DFT results

We ran rev-vdW-DF2 on W(CH₃)₆* → W(CH₃)₅* + CH₃* on Si-terminated tetragonal WSi₂(112) and found that its stretched W-C bond length in the TS geometry (bond breaking) is 2.34 Å, its absolute value of the transition-state imaginary frequency, frozen slab is 265 1/cm, its net charge on the adsorbate at the saddle point (Bader partitioning) is -0.02 e and its zero-point energy correction to the forward activation energy is -0.03 eV. When breakdown of W(CO)₅ already adsorbed on tungsten (110) into W(CO)₄* and CO* is calculated with rev-vdW-DF2, the stretched W-C bond length in the TS geometry (bond breaking) is 3.41 Å, the absolute value of the transition-state imaginary frequency, frozen slab is 55 1/cm, the net charge on the adsorbate at the saddle point (Bader partitioning) is -3.16 e and the zero-point energy correction to the forward activation energy is 0.00 eV.